Computed values

Formula & Space group & Functional & Remark & Result \\
\hline
monoclinic La$_4$N$_2$S$_3$ & C2/c, No. 15 & r²SCAN & without LO-TO splitting & top zone-centre optical mode 539 cm-1 \\
TaCu2Al & Fm-3m & r²SCAN & - & average v$_F$ 4.067 10⁵ m/s; orientationally averaged unscreened plasma frequency 4.498 eV; product of resistivity and electron mean free path, averaged over directions 13.90 10⁻¹⁶ Ω m² \\
monoclinic ordered LiHgTe$_{0.5}$Se$_{0.5}$ & C2/m, No. 12 & PET-MAD-S 1.6 (machine-learned potential) & - & heat of formation -0.70 eV/atom \\
monoclinic ordered Ta$_{0.5}$Nb$_{0.5}$Mo & Pm, No. 6 & LDA & - & atomic volume 16.1 A^3/atom \\